hydroxylated α-cristobalite SiO₂(101) (single silanols, 4.9 OH/nm²), surface O atom (bonded to H and Si, and to Ga of the adsorbate; donating an H bond to O; 0.1 Å below the adsorbate-free surface's top heavy atom) beside the adsorbed product of the step O-GaCl2* + H → O-GaCl* + HCl (earlier: GaCl3 monomer binds at O-H and loses Cl as HCl), areal coverage of 0.61 per square nanometer by r2SCAN+rVV10 (remark: the product may have lower forms) → bond length d(O-H) 0.97 Å, bond length d(O-Si) 1.68 Å, bond length between surface O and adsorbate Ga 2.16 Å, length of the hydrogen bond donated to oxygen, measured between H and the acceptor 2.29 Å
ZnO(0001) (wurtzite, hydroxylated, 5.6 bridging OH/nm²), surface O atom (bonded to H and Zn, and to Zr of the adsorbate; donating an H bond to O; 0.6 Å above the adsorbate-free surface's top heavy atom) beside the adsorbed product of the step O-H* + ZrCp(NMe2)3 → O-Zr(C5H5)(NMe2)2* + HNMe2, areal coverage of 0.92 per square nanometer by r2SCAN+rVV10 (remark: the slab has an unscreened polarization field; the product may have lower forms) → bond length d(O-H) 1.02 Å, bond length d(O-Zn) 1.98 Å, bond length between surface O and adsorbate Zr 2.06 Å, length of the hydrogen bond donated to oxygen, measured between H and the acceptor 1.59 Å
bare m-HfO₂(1̄11) surface, surface O atom (bonded to H and 2 Hf; 0.1 Å above the adsorbate-free surface's top heavy atom) beside reacted SiMe3(OH) (split into C3H9OSi (on Hf) and H (on O)), areal coverage of 0.76 per square nanometer by r2SCAN+rVV10 (remark: other products may be lower) → bond length d(O-H) 0.96 Å, shortest O–Hf bond length 2.15 Å, maximum bond distance r_max(O–Hf) 2.23 Å